DFT results

We ran r2SCAN+SOC on the (001) surface of SiGe (Fmmm) (14.6 Å film, hydrogen-capped) and found that its electron affinity χ is 3.7 eV.